Computed values

orthorhombic Cu<sub>3</sub>NbSe<sub>2</sub>S<sub>2</sub> (Cmm2), under biaxial strain of +1% in the (001) plane, other dimensions fixed
functional: GLLB-SC
mean electron mass: 1.09 m_e

monoclinic YSc<sub>2</sub>In<sub>3</sub>N<sub>6</sub> (C2/m), (010) plane strained biaxially by +1%
functional: revTPSS
mean electron mass: 0.19 m_e

monoclinic Cd<sub>3</sub>SeTe<sub>2</sub> (Cm), -1% uniaxial deformation along [001]
functional: GGA-PBE
mean electron mass: 0.06 m_e

rhombohedral Sc<sub>2</sub>Ni<sub>2</sub>SnTe (R3m)
functional: GGA-PBE
remark: doubtful: the gap is so narrow that the bands may be inverted
mean electron mass: 0.75 m_e

tetragonal Zn<sub>7</sub>S<sub>5</sub>Se<sub>2</sub> (I-4m2)
functional: GGA-PBEsol
mean electron mass: 0.14 m_e

VSeTe, two-dimensional (2D) nanosheet, uniaxial ε = +3% along the shortest lattice translation
functional: r2SCAN+rVV10
mean electron mass: 0.79 m_e

tetragonal Li<sub>6</sub>PbO<sub>5</sub> (I4mm)
functional: GGA-PBE
mean electron mass: 0.53 m_e

scheelite HfGeO<sub>4</sub>, under uniaxial strain of -1.5% in the [100] direction, other dimensions fixed
functional: RPBE
remark: doubtful
mean electron mass: 0.72 m_e

rhombohedral Mg<sub>2</sub>SnSiO<sub>6</sub> (R3)
functional: GGA-PBE
mean electron mass: 0.37 m_e

orthorhombic GeSiO<sub>3</sub> (Amm2)
functional: GGA-PBE
mean electron mass: 0.57 m_e

monoclinic Zn<sub>2</sub>SiGeN<sub>4</sub> (Pc)
functional: GGA-PBEsol
mean electron mass: 0.26 m_e

trigonal YSc<sub>4</sub>BN<sub>6</sub> (P3m1), at the lattice parameters of YGa<sub>4</sub>BN<sub>6</sub>
functional: GGA-PBEsol
mean electron mass: 0.53 m_e

monoclinic HfZr<sub>3</sub>O<sub>8</sub> (Pm), (001) plane strained biaxially by -1.2%
functional: GGA-PBE
remark: doubtful
mean electron mass: 1.89 m_e

Ba3MgNb2O9 (P-3m1)
functional: r2SCAN+rVV10
mean electron mass: 0.79 m_e

ZnSnO3 (R3c)
functional: PW91
mean electron mass: 0.18 m_e

rhombohedral Li<sub>2</sub>VNbO<sub>6</sub> (R3)
functional: WC
remark: doubtful
mean electron mass: 2.35 m_e

tetragonal Ca<sub>2</sub>TiSnO<sub>6</sub> (P4/mmm)
functional: GGA-PBEsol
remark: doubtful
mean electron mass: 0.64 m_e

NaLuTi2O6 (Amm2), at 5 GPa
functional: AM05
remark: doubtful: the k-points may have missed a band edge, or a crossing of bands
mean electron mass: 1.53 m_e

rhombohedral YInO<sub>3</sub> (R32)
functional: GGA-PBE
mean electron mass: 0.33 m_e

rhombohedral Li<sub>2</sub>HfWSe<sub>6</sub> (R3)
functional: mBJ
remark: doubtful
mean electron mass: 1.04 m_e

MgPb2S2Se (Imm2)
functional: PBE+D3(BJ)
mean electron mass: 0.22 m_e

KBiHf2O6 (Fm-3m)
functional: r2SCAN+SOC
mean electron mass: 0.35 m_e

spinel CdGa2O4 (Fd-3m)
functional: r²SCAN
mean electron mass: 0.23 m_e

cubic GeSiO<sub>4</sub> (F-43m)
functional: GGA-PBE
mean electron mass: 0.46 m_e